First-principles data

compound, system, functional, remark, result
V_O + H near the interface of a-Al2O3 on a-InGaZn4O7, "depth in a-Al2O3 = 0.4 Å, relative to interface 2", HSE06, one site in one model; a nearby site is lower; a lower state of another sort isn't counted; includes a wider rearrangement of the stack; an unsure charge correction; a lower structure may be missing; the passivant doesn't stay bonded at the defect; not checked against measurements, passivation reaction energy (negative if exothermic) exchanging atoms with H2 molecules (Fermi level at mid-gap of amorphous InGaZn4O7) -2.95 eV
O vacancy with 2 added H atoms near the amorphous HfO2/amorphous InGa3Zn2O8 interface, "depth in a-InGa3Zn2O8 = 2.5 Å, relative to interface 1", HSE06, one site in one model; includes a wider rearrangement of the stack; a lower structure may be missing; the passivant doesn't stay bonded at the defect; not checked against measurements, passivation reaction energy (negative if exothermic) exchanging atoms with H2 molecules (Fermi level at mid-gap of amorphous InGa3Zn2O8) -4.07 eV